DFT results

IrPtSn4 (P4/mmm), (101) surface, 7.4 Å film by GGA-PBEsol -> mean density of states in a window of roughly ±0.2 eV centred on EF 0.378 states/eV per atom
hexagonal As1 Ba1 Cu1 (No. 194), neutral V_Cu, relative to the pure elements, supercell of 24 atoms by rMS-RPBEl (remark: doubtful: it includes the strain energy of another functional's geometry) -> formation enthalpy 0.33 eV